DFT results

[Boltzmann transport at a constant relaxation time (r²SCAN's bands fitted to HSE06's, with spin-orbit coupling)] Ga₂GeSi₅As₂ in R3̄m, temperature: 300, bands: hse06, doping: 20: Seebeck coefficient at room temperature and an electron concentration of 10²⁰ cm⁻³ in the constant relaxation time approximation = -107 uV/K, n-type conductivity mass at room temperature and a doping level of 10²⁰ cm⁻³ = 0.29 m₀, Fermi surface complexity factor at room temperature for an electron concentration of 10²⁰ cm⁻³ = 5.0, doping-optimized n-type power factor at room temperature for a 10 fs scattering time = 11.2 μW/(cm K²), n-type PF_max (best axis, 300 K, τ = 10 fs) = 16.8 μW/(cm K²), ratio of the maximum n-type power factor along the best axis to the worst-axis power factor at the same carrier concentration and 300 K = 430.0
[Boltzmann transport at a constant relaxation time (r²SCAN's bands fitted to HSE06's, with spin-orbit coupling)] Hf₄Te₃Se₅ in R3m: Seebeck coefficient at room temperature and an electron concentration of 10²⁰ cm⁻³ in the constant relaxation time approximation = -70 uV/K, transport effective mass of holes for p = 10²⁰ cm⁻³ at room temperature = 0.45 m₀, thermopower at room temperature for hole doping of 10²⁰ cm⁻³ within the constant scattering time approximation = 52 uV/K, ratio of the maximum n-type power factor along the best axis to the worst-axis power factor at the same carrier concentration and 300 K = 1.2, p-type PF_best/PF_worst at room temperature and the optimal doping for the best axis = 1.7, Fermi surface complexity factor at room temperature for an electron concentration of 10²⁰ cm⁻³ = 1.6